Task: estimate the r2SCAN result for PbHf₃O₈ [P2].
Answer: effective mass of holes in the b direction 3.4 m₀, hole effective mass mh* at 2° from the (100) normal 3.9 m₀ and effective hole mass along a direction tilted 2° from the c axis 6.3 m₀

Q: What does r2SCAN give for Mg3CuZn2 [Cmmm]?
A: The reflectance at 450 nm is 82 %, the reflectance at 550 nm is 86 %, the reflectance at 633 nm is 88 % and the reflectance at 650 nm is 88 %.

Q: What does r2SCAN+U give for KFeIrO6 [C2]?
A: The effective mass of electrons is 5.50 m₀.

Q: What does r2SCAN+rVV10 give for C₈H₁₃NO₇ [P1̄]?
A: The mean Bader effective charge QB of C is 0.73 e, the mean Bader effective charge QB of H is 0.30 e, the mean Bader effective charge QB of O is -1.24 e and the mean Bader effective charge QB of N is -1.14 e.

Task: estimate the r2SCAN result for CeTh₃S₈ [I4/mmm].
Answer: 5d orbital population per Ce atom (occupied states) 2.0, 4f orbital population per Ce atom (occupied states) 1.1, occupied Ce 4f band centre relative to the VBM -0.77 eV, 6d orbital population per Th atom (occupied states) 2.1, 5f orbital population per Th atom (occupied states) 0.7 and occupied Th 5f band centre relative to the VBM -1.24 eV

Task: estimate the r2SCAN result for CaTi₂Al₂₀ [Fd3̄m].
Answer: volume per atom 17 A^3/atom

Task: estimate the r2SCAN result for TlMgRu2O8 [C2/m].
Answer: Tl 6s partial density of states at the Fermi level per eV per Tl atom 0.059, Tl 6p partial density of states at the Fermi level per eV per Tl atom 0.059, Ru 4d partial density of states at the Fermi level per eV per Ru atom 0.66 and O 2p partial density of states at the Fermi level per eV per O atom 0.26

Task: estimate the r2SCAN result for AcInTeO₆ [P3̄1c].
Answer: first-neighbor distance r(Te–O) 1.93 Å, first-neighbor distance r(In–O) 2.16 Å and first-neighbor distance r(Ac–O) 2.54 Å